Formula & Symmetry & Case & Theory & Electron affinity [eV] \\
\hline
Ca1 H4 K1 Rb1 & I4mm & (100) surface plane, 11.0 Å thick film & r2SCAN & 0.60 \\
Ca2 Mn1 N3 & P$\bar{1}$ & (001) surface plane, 5.8 Å thick film & PBEsol+SOC & 2.73 \\